DFT results

Task: estimate the GW (G0W0@PBE) result for Ba$_{2}$InO$_{3}$Br (P4/nmm, #129).
Answer: calculated bandgap energy 3.1 eV

Task: estimate the HSEsol result for ordered ZnSe$_{0.8}$Te$_{0.2}$ (I$\bar{4}$m2, #119) (-2% biaxial strain in the (100) plane).
Answer: volume 23 Å^3/atom

Q: What does SevenNet-0 (machine-learned potential) give for BaAl$_{2}$Sn$_{3}$ (P6/mmm, #191)?
A: The bulk elastic modulus is 45 GPa.

Q: What does optB88-vdW give for ordered Mn$_{2}$RuAl$_{1.5}$Ga$_{1.5}$ (I4/mmm, #139)?
A: The magnetic moment per atom is 0.8 μB per atom.

Q: What does DFT-PBEsol give for TiNiSi (F$\bar{4}$3m, #216)?
A: The calculated bandgap energy is 0.8 eV.

Q: What does DFT (LDA) give for ordered Ge$_{0.4}$Sn$_{0.6}$ (R3m, #160) (+3% biaxial strain in the (0001) plane)?
A: The ΔE vs. the undeformed cell is 17.29 meV per atom and the ⟨σ$_{∥}$⟩ (tension positive) is 3.160 GPa.

Task: estimate the DFT-PBEsol result for Rb2N3I (P4/mbm).
Answer: static dielectric constant 7

Task: estimate the DFT-HSE06 result for Ni$_{5}$SbTe$_{2}$ (I4/mmm, #139).
Answer: N(E) within ~0.2 eV of E$_{F}$ 0.377 states/eV per atom

Task: estimate the DFT-PBEsol result for Nb$_{2}$Ga (P$\bar{6}$2m, #189).
Answer: calculated bandgap energy 0.0 eV

Q: What does DFT-r2SCAN give for WAlS4 (Cmmm) (+3.6% shear strain between [100] and [001])?
A: The N(E) within ~0.2 eV of E$_{F}$ is 0.572 states/eV per atom, the ΔE vs. the undeformed cell is 5.276 meV per atom and the stress in shear is 2.458 GPa.

Task: estimate the DFT-r2SCAN result for ordered AlP$_{0.2}$Sb$_{0.8}$ (R3m, #160) (at 1.5 GPa).
Answer: volume 27 Å^3/atom

Task: estimate the PBEsol+DMFT result for RuPt$_{2}$ (C2/m, #12).
Answer: maximum long-time d-shell magnetic moment in the paramagnetic phase 0.287 μ_B, largest instantaneous d-shell moment m$_{inst}$ 1.613 μ_B and quasiparticle mass enhancement 1.158

Q: What does DFT-r2SCAN give for Cs$_{2}$MnCl$_{4}$Br$_{2}$ (I4/mmm, #139)?
A: The magnetic moment per atom is 0.3 μB per atom.

Q: What does DFT-r2SCAN give for Nb$_{5}$Mo$_{3}$ (P4/mmm, #123) (at 6 GPa) (remark: without LO-TO splitting)?
A: The highest optical phonon frequency at Γ is 262 cm⁻¹.

Task: estimate the MACE-MPA-0 (machine-learned potential) result for V2B3 (Cmcm) (+1% biaxial strain in the (001) plane) (remark: without LO-TO splitting).
Answer: highest optical phonon frequency at Γ 910 cm⁻¹

Q: What does DFT-PBEsol give for ScCuS$_{2}$ (R3m, #160)?
A: The minimum optical phonon frequency ω$_{min}$ at the Γ point (imaginary modes negative) is 84.70 cm⁻¹, the average ε$_{∞}$ is 10.96, the direction-averaged lattice contribution to the thermal conductivity at room temperature is 3.187 W/m-K, the in-plane (⊥ c) lattice thermal conductivity at room temperature is 3.586 W/m-K, the lattice thermal conductivity parallel to c (300 K) is 2.389 W/m-K and the lattice thermal conductivity (κ$_{xx}$ + κ$_{yy}$ + κ$_{zz}$)/3 at room temperature with one isotope per element is 3.196 W/m-K.

Task: estimate the DFT-HSE06 result for HfGe$_{2}$ (Fddd, #70).
Answer: minimum optical phonon frequency ω$_{min}$ at the Γ point (imaginary modes negative) 93.80 cm⁻¹

Q: What does PET-MAD-S 1.6 (machine-learned potential) give for ordered In$_{0.4}$Ga$_{0.2}$Al$_{0.4}$N (Cm, #8)?
A: The polycrystalline longitudinal sound velocity is 7.304 km s⁻¹, the polycrystalline transverse sound velocity is 4.070 km s⁻¹ and the elastic Debye temperature θ$_{D}$ is 581.9 K.

Task: estimate the DFT-PBEsol result for Cd2Zn3S2Se3 (Imm2) (+1.5% biaxial strain in the (001) plane) (remark: without LO-TO splitting).
Answer: highest optical phonon frequency at Γ 289 cm⁻¹

Task: estimate the DFT-r2SCAN result for MgLu$_{2}$GeO$_{6}$ (R$\bar{3}$, #148) (remark: without LO-TO splitting).
Answer: highest optical phonon frequency at Γ 727 cm⁻¹

Q: What does DFT-HSE06 give for In$_{3}$P$_{2}$As (P$\bar{3}$m1, #164)?
A: The calculated bandgap energy is 0.0 eV.

Q: What does vdW-DF2 give for Mg$_{3}$InGe$_{8}$ (R$\bar{3}$m, #166)?
A: The ΔH$_{f}$ is 0.0 eV atom⁻¹.

Q: What does DFT-PBEsol give for Ba$_{4}$PI$_{4}$Br (C2/m, #12) (remark: doubtful: the cell and its end members may not have kept one structure)?
A: The ΔH$_{mix}$ relative to Ba$_{4}$PI$_{5}$ (C2/m) and Ba$_{4}$PBr$_{5}$ (C2/m) is 10.50 meV per atom.

Q: What does DFT-r2SCAN give for Rb$_{4}$Li$_{2}$BiSb (Amm2, #38)?
A: The ΔH$_{f}$ is -0.6 eV atom⁻¹.